We ran r2SCAN on hexagonal SnIrTm (No. 189) (remark: 4f moments left out) and found that its total magnetic moment per atom is 0.00 μB per atom.